{"compound": "H loss from Si3H8* to give SiH3SiH2SiH2* and H* on the Si-terminated (110) facet of Mo3Si already carrying 14.8 F adatoms per nm²", "system": "1.35 nm² cell", "method": "r²SCAN+rVV10//rev-vdW-DF2", "remark": "the same calculation in rev-vdW-DF2 missed its lab check on clean surfaces' barriers; the surface itself rearranges; the layer rearranges into a lower form than its reference; the layer has a lower arrangement that the search missed; counts from the reactant's rearranged layer; the top may be too high, as its layer is in a higher form than the reactant's; may include a further rebuilding of the surface", "reverse Ea relative to isolated adsorbed products [eV]": 0.98}
{"compound": "reaction Si2H6* → 2 SiH3* on Ni-terminated δ-Ni2Si(100) (axes b < a < c) precovered with 2.9 PF3 per nm²", "system": "1.05 nm² cell", "method": "optB88-vdW//rev-vdW-DF2", "remark": "the same calculation in rev-vdW-DF2 missed its lab check on clean surfaces' barriers; the layer rearranges into a higher form than its reference, and a lower one may exist; the barrier may be too high, as the path starts above the reactants' lowest state; the saddle has no imaginary mode on a rigid slab; the barrier may be too low, as DFT didn't follow the whole path; an earlier saddle may be higher", "reverse Ea relative to isolated adsorbed products [eV]": 1.33}
{"compound": "reaction SiH3CH3* → CH3* + SiH3* on Si-terminated PtSi(011) (axes b < a < c) precovered with 4.4 PF3 per nm²", "system": "1.58 nm² cell", "method": "optB88-vdW//rev-vdW-DF2", "remark": "the same calculation in rev-vdW-DF2 missed its lab check on clean surfaces' barriers; the layer rearranges into a lower form than its reference; an adsorbed state may be short-lived; counts from the reactant's rearranged layer; the search may have missed a lower arrangement of the layer", "reverse Ea relative to isolated adsorbed products [eV]": 2.39}
{"compound": "the reaction Si2H6* → SiH3SiH2* + H* on Ru(0001) precovered with 11.8 F per nm²", "system": "1.02 nm² cell", "method": "RPBE//rev-vdW-DF2", "remark": "an adsorbed state may be short-lived; the barrier may be too high, as the path starts above the reactants' lowest state; an earlier saddle may be higher", "reverse Ea relative to isolated adsorbed products [eV]": 0.97}
{"compound": "the reaction SiH3CH3* → SiH2CH3* + H* on Co/Si-terminated CoSi(100) precovered with 20.5 Co per nm²", "system": "1.17 nm² cell", "method": "optB88-vdW//rev-vdW-DF2", "remark": "the same calculation in rev-vdW-DF2 missed its lab check on clean surfaces' barriers; an adsorbed state may be short-lived; only an estimate, as no saddle converged", "reverse Ea relative to isolated adsorbed products [eV]": 0.73}
{"compound": "CH3CH2I* dissociation to CH2CH2I* + H* on O/Mo(110) with 10.7 O atoms/nm²", "system": "1.12 nm² cell", "method": "RPBE//rev-vdW-DF2", "remark": "the layer rearranges into a higher form than its reference, and a lower one may exist; the layer rearranges into a lower form than its reference; the layer has a lower arrangement that the search missed; the barrier may be too high, as the path starts above the reactants' lowest state; further bonds break past the saddle", "reverse Ea relative to isolated adsorbed products [eV]": 0.75}
{"compound": "elementary step SiH2Cl2(ads) → SiH2Cl(ads) + Cl(ads) on NiSi(111) terminated by both Ni and Si, at a 1-dimethylamino-2-propoxide precoverage of 1.9 nm⁻²", "system": "1.54 nm² cell, dmap: 1-dimethylamino-2-propoxide", "method": "RPBE//rev-vdW-DF2", "remark": "the layer has a lower arrangement that the search missed; the barrier may be too high, as the path starts above the reactants' lowest state; only an estimate, as no saddle converged", "reverse Ea relative to isolated adsorbed products [eV]": 2.11, "transition-state energy referenced to the vapor-phase reactant [eV]": 1.62}
{"compound": "the reaction Si3H8* → SiH3SiHSiH3* + H* on Si-terminated tetragonal WSi2(112) precovered with 18.5 W per nm²", "system": "1.24 nm² cell", "method": "RPBE//rev-vdW-DF2", "remark": "an adsorbate has partly split; an adsorbed state may be short-lived; the layer is metastable; only an estimate, as no saddle converged; a reactant or product has no intact minimum; the top lies below the separated reactants or products", "reverse Ea relative to isolated adsorbed products [eV]": -0.30}
{"compound": "H2O2* → OOH* + H* on Rh(111) at a MeCp precoverage of 1.9 nm⁻²", "system": "1.57 nm² cell", "method": "optB88-vdW//rev-vdW-DF2", "remark": "the same calculation in rev-vdW-DF2 missed its lab check on clean surfaces' barriers; an adsorbed state may be short-lived", "reverse Ea relative to isolated adsorbed products [eV]": 0.84}
{"compound": "TaI2* → TaI* + I* on Al-terminated Al3Ta(110) with 17.2 Al/nm² preadsorbed", "system": "1.4 nm² cell", "method": "r²SCAN+rVV10//rev-vdW-DF2", "remark": "the same calculation in rev-vdW-DF2 missed its lab check on clean surfaces' barriers; the surface itself rearranges; an adsorbed state may be short-lived; the products may have a lower form, or attract; the top lies below the separated reactants or products", "reverse Ea relative to isolated adsorbed products [eV]": -0.17}
{"compound": "reaction H2* + F* → HF* + H* on Ir(211) precovered with 14.6 F per nm²", "system": "1.09 nm² cell", "method": "optB88-vdW//rev-vdW-DF2", "remark": "the same calculation in rev-vdW-DF2 missed its lab check on clean surfaces' barriers; an adsorbed state may be short-lived; the layer rearranges into a lower form than its reference; the layer has a lower arrangement that the search missed; the layer rearranges into a higher form than its reference, and a lower one may exist", "reverse Ea relative to isolated adsorbed products [eV]": 1.63}
{"compound": "cleavage of SiH4* into SiH3* and H* on CsCl-structured RuSi(110) with Ru/Si termination and 8.2 preadsorbed Cl per nm²", "system": "0.97 nm² cell", "method": "optB88-vdW//rev-vdW-DF2", "remark": "the same calculation in rev-vdW-DF2 missed its lab check on clean surfaces' barriers; the surface itself rearranges; the layer rearranges into a lower form than its reference; the layer has a lower arrangement that the search missed; the layer rearranges into a higher form than its reference, and a lower one may exist; the search may have missed a lower arrangement of the layer", "reverse Ea relative to isolated adsorbed products [eV]": 0.14}
{"compound": "the reaction OH* → H* + O* on Si-terminated IrSi(011) (axes b < a < c) precovered with 15.3 Si per nm²", "system": "1.57 nm² cell", "method": "r²SCAN+rVV10//rev-vdW-DF2", "remark": "the same calculation in rev-vdW-DF2 missed its lab check on clean surfaces' barriers; the surface itself rearranges; the barrier may be too high, as the path starts above the reactants' lowest state; the layer is metastable", "reverse Ea relative to isolated adsorbed products [eV]": 1.77}
{"compound": "surface reaction AlH(CH3)2(ads) → Al(CH3)2(ads) + H(ads) on Al/Sc-terminated Al3Sc(111) initially covered with 8.6 Br adatoms per nm²", "system": "1.16 nm² cell", "method": "rev-vdW-DF2", "remark": "this method missed its lab check on clean surfaces' barriers; the layer rearranges into a higher form than its reference, and a lower one may exist; an adsorbed state may be short-lived; the saddle has no imaginary mode on a rigid slab", "reverse Ea relative to isolated adsorbed products [eV]": 0.61}
{"compound": "SiH4* + F* → SiH3* + HF* on TaSi2(10-12) (Si termination, precovered with 15.7 F per nm²)", "system": "1.53 nm² cell", "method": "rev-vdW-DF2", "remark": "this method missed its lab check on clean surfaces' barriers; the surface itself rearranges; the layer rearranges into a lower form than its reference; the layer has a lower arrangement that the search missed; the search may have missed a lower arrangement of the layer; may include a further rebuilding of the surface; a lower path, on which other bonds change too, may exist", "reverse Ea relative to isolated adsorbed products [eV]": 1.45}
{"compound": "the reaction SiH3CH3* → CH3* + SiH3* on Si-terminated tetragonal MoSi2(112) precovered with 12.1 O per nm²", "system": "1.24 nm² cell", "method": "RPBE//rev-vdW-DF2", "remark": "the surface itself rearranges; the layer rearranges into a higher form than its reference, and a lower one may exist; the layer has a lower arrangement that the search missed; may include a further rebuilding of the surface; only an estimate, as no saddle converged", "reverse Ea relative to isolated adsorbed products [eV]": 2.02}